First-principles data

orthorhombic MnICl (Pmm2, #25) by r²SCAN+U → maximum on-site magnetic moment 4.35 μB, net magnetization 0.00 T, energetic preference for ferromagnetism over the lowest-lying alternative ordering -34 meV per magnetic atom
tetragonal Fe$_{4}$CoCa$_{3}$O$_{12}$ (I4$_{1}$/acd, #142) by r²SCAN+U → maximum on-site magnetic moment 3.70 μB, net magnetization 0.15 T, energetic preference for ferromagnetism over the lowest-lying alternative ordering -157.1 meV per magnetic atom